First-principles data

Crystal	Space group	System	observed	Theory	Result
cubic Bi$_2$Ca$_3$Ge$_3$O$_{12}$	Ia$\bar{3}$d	-	-	r2SCAN meta-GGA	highest directional κ$_L$ at 300 K (r2SCAN) 1.59 W/(m K)
triclinic CaSi$_2$O$_5$	P$\bar{1}$	-	-	r2SCAN meta-GGA	highest directional κ$_L$ at 300 K (r2SCAN) 8.80 W/(m K)
hexagonal GaYO$_3$	P6$_3$cm	-	-	r2SCAN meta-GGA	highest directional κ$_L$ at 300 K (r2SCAN) 14.72 W/(m K)
orthorhombic TiLa$_2$O$_5$	Pnma	temperature: 300	-	r2SCAN meta-GGA	highest directional κ$_L$ at 300 K (r2SCAN) 4.29 W/(m K); mean κ$_{lat}$ at 300 K with no phonon–isotope scattering (r2SCAN phonon BTE) 2.77 W/(m K); four-phonon contribution to the total scattering rate of heat-carrying phonons at 300 K (BTE, r2SCAN) 12.5 %; r2SCAN BTE mean free path Λ$_{50}$ at 50% thermal conductivity accumulation at 300 K 15.7 nm; lattice thermal conductivity along the a axis at 300 K from the Boltzmann transport equation with r2SCAN 2.02 W/(m K); phonon thermal conductivity along b at 300 K from r²SCAN Boltzmann transport calculations 4.29 W/(m K)
Ba2MgSi2O7	P-421m	-	-	r2SCAN meta-GGA	highest directional κ$_L$ at 300 K (r2SCAN) 4.10 W/(m K)
YVO4	I41/amd	-	-	r2SCAN meta-GGA	highest directional κ$_L$ at 300 K (r2SCAN) 11.30 W/(m K)
rhombohedral magnesium zirconate	R$\bar{3}$	temperature: 300	-	r2SCAN meta-GGA	highest directional κ$_L$ at 300 K (r2SCAN) 9.26 W/(m K); mean κ$_{lat}$ at 300 K with no phonon–isotope scattering (r2SCAN phonon BTE) 9.07 W/(m K); four-phonon contribution to the total scattering rate of heat-carrying phonons at 300 K (BTE, r2SCAN) 4.5 %; r2SCAN BTE mean free path Λ$_{50}$ at 50% thermal conductivity accumulation at 300 K 60.9 nm; lattice thermal conductivity along the a axis at 300 K from the Boltzmann transport equation with r2SCAN 8.77 W/(m K); phonon thermal conductivity along b at 300 K from r²SCAN Boltzmann transport calculations 8.77 W/(m K)
AgGaTe2	I-42d	-	-	r2SCAN meta-GGA	highest directional κ$_L$ at 300 K (r2SCAN) 1.73 W/(m K)
kesterite ZnCu$_2$SiTe$_4$	-	temperature: 300	-	r2SCAN meta-GGA	highest directional κ$_L$ at 300 K (r2SCAN) 7.89 W/(m K); mean κ$_{lat}$ at 300 K with no phonon–isotope scattering (r2SCAN phonon BTE) 8.04 W/(m K); four-phonon contribution to the total scattering rate of heat-carrying phonons at 300 K (BTE, r2SCAN) 13.8 %; r2SCAN BTE mean free path Λ$_{50}$ at 50% thermal conductivity accumulation at 300 K 131.0 nm; lattice thermal conductivity along the a axis at 300 K from the Boltzmann transport equation with r2SCAN 7.89 W/(m K); phonon thermal conductivity along b at 300 K from r²SCAN Boltzmann transport calculations 7.89 W/(m K)
GeSiO4	P3121	temperature: 300	-	r2SCAN meta-GGA	highest directional κ$_L$ at 300 K (r2SCAN) 9.41 W/(m K); mean κ$_{lat}$ at 300 K with no phonon–isotope scattering (r2SCAN phonon BTE) 6.37 W/(m K); four-phonon contribution to the total scattering rate of heat-carrying phonons at 300 K (BTE, r2SCAN) 23.4 %; r2SCAN BTE mean free path Λ$_{50}$ at 50% thermal conductivity accumulation at 300 K 42.9 nm; lattice thermal conductivity along the a axis at 300 K from the Boltzmann transport equation with r2SCAN 4.77 W/(m K); phonon thermal conductivity along b at 300 K from r²SCAN Boltzmann transport calculations 4.77 W/(m K)
hexagonal tricalcium silicate	P6$_3$mc	-	-	r2SCAN meta-GGA	highest directional κ$_L$ at 300 K (r2SCAN) 3.58 W/(m K)
Ruddlesden–Popper Zr$_2$Ba$_3$O$_7$	-	-	-	r2SCAN meta-GGA	highest directional κ$_L$ at 300 K (r2SCAN) 3.86 W/(m K)
rhombohedral lanthanum gallate	R$\bar{3}$c	-	-	r2SCAN meta-GGA	highest directional κ$_L$ at 300 K (r2SCAN) 4.02 W/(m K)
CuPt-ordered GaAlAs2	R3m	-	-	r2SCAN meta-GGA	highest directional κ$_L$ at 300 K (r2SCAN) 46.22 W/(m K)
magnesium aluminate spinel	-	temperature: 300	thermal conductivity 14.6 W/(m K) (spinel, 298 K)	r2SCAN meta-GGA	highest directional κ$_L$ at 300 K (r2SCAN) 35.79 W/(m K); mean κ$_{lat}$ at 300 K with no phonon–isotope scattering (r2SCAN phonon BTE) 36.23 W/(m K); four-phonon contribution to the total scattering rate of heat-carrying phonons at 300 K (BTE, r2SCAN) 2.7 %; r2SCAN BTE mean free path Λ$_{50}$ at 50% thermal conductivity accumulation at 300 K 87.2 nm; lattice thermal conductivity along the a axis at 300 K from the Boltzmann transport equation with r2SCAN 35.79 W/(m K); phonon thermal conductivity along b at 300 K from r²SCAN Boltzmann transport calculations 35.79 W/(m K)
GaAl3N4	Pm	-	-	r2SCAN meta-GGA	highest directional κ$_L$ at 300 K (r2SCAN) 174.74 W/(m K)
tetragonal MgAg$_2$SiTe$_4$	I$\bar{4}$	temperature: 300	-	r2SCAN meta-GGA	highest directional κ$_L$ at 300 K (r2SCAN) 1.00 W/(m K); mean κ$_{lat}$ at 300 K with no phonon–isotope scattering (r2SCAN phonon BTE) 1.01 W/(m K); four-phonon contribution to the total scattering rate of heat-carrying phonons at 300 K (BTE, r2SCAN) 23.9 %; r2SCAN BTE mean free path Λ$_{50}$ at 50% thermal conductivity accumulation at 300 K 55.7 nm; lattice thermal conductivity along the a axis at 300 K from the Boltzmann transport equation with r2SCAN 0.99 W/(m K); phonon thermal conductivity along b at 300 K from r²SCAN Boltzmann transport calculations 0.99 W/(m K)
SrZrTeO6	P312	-	-	r2SCAN meta-GGA	highest directional κ$_L$ at 300 K (r2SCAN) 6.06 W/(m K)
tetragonal ZnAg$_2$SiTe$_4$	I$\bar{4}$	-	-	r2SCAN meta-GGA	highest directional κ$_L$ at 300 K (r2SCAN) 1.28 W/(m K)
monoclinic Ga$_2$Ca$_3$N$_4$	C2/c	-	-	r2SCAN meta-GGA	highest directional κ$_L$ at 300 K (r2SCAN) 5.68 W/(m K)
Y2Si2O7	P21/m	-	-	r2SCAN meta-GGA	highest directional κ$_L$ at 300 K (r2SCAN) 8.05 W/(m K)
monoclinic Ta$_2$Zn$_3$O$_8$	C2/c	-	-	r2SCAN meta-GGA	highest directional κ$_L$ at 300 K (r2SCAN) 6.45 W/(m K)
GaAlN2	Pna21	temperature: 300	-	r2SCAN meta-GGA	highest directional κ$_L$ at 300 K (r2SCAN) 111.90 W/(m K); mean κ$_{lat}$ at 300 K with no phonon–isotope scattering (r2SCAN phonon BTE) 115.03 W/(m K); four-phonon contribution to the total scattering rate of heat-carrying phonons at 300 K (BTE, r2SCAN) 2.0 %; r2SCAN BTE mean free path Λ$_{50}$ at 50% thermal conductivity accumulation at 300 K 883.7 nm; lattice thermal conductivity along the a axis at 300 K from the Boltzmann transport equation with r2SCAN 107.70 W/(m K); phonon thermal conductivity along b at 300 K from r²SCAN Boltzmann transport calculations 111.90 W/(m K)
orthorhombic Ga$_2$Ca$_5$As$_6$	Pbam	-	-	r2SCAN meta-GGA	highest directional κ$_L$ at 300 K (r2SCAN) 3.82 W/(m K)
Sc3GaO6	R-3	-	-	r2SCAN meta-GGA	highest directional κ$_L$ at 300 K (r2SCAN) 13.08 W/(m K)
rhombohedral BiAlCdTe	R3m	-	-	r2SCAN meta-GGA	highest directional κ$_L$ at 300 K (r2SCAN) 7.04 W/(m K)
melilite-type strontium zinc silicate	-	-	-	r2SCAN meta-GGA	highest directional κ$_L$ at 300 K (r2SCAN) 2.49 W/(m K)
Bi2Si3O9	P63/m	-	-	r2SCAN meta-GGA	highest directional κ$_L$ at 300 K (r2SCAN) 2.79 W/(m K)
MgAl2Te4	I-4	-	-	r2SCAN meta-GGA	highest directional κ$_L$ at 300 K (r2SCAN) 6.53 W/(m K)
MgZr2O5	Cmcm	-	-	r2SCAN meta-GGA	highest directional κ$_L$ at 300 K (r2SCAN) 10.33 W/(m K)
CuAlTe2	I-42d	-	-	r2SCAN meta-GGA	highest directional κ$_L$ at 300 K (r2SCAN) 9.80 W/(m K)
monoclinic Y$_2$OS$_2$	P2$_1$/c	-	-	r2SCAN meta-GGA	highest directional κ$_L$ at 300 K (r2SCAN) 4.57 W/(m K)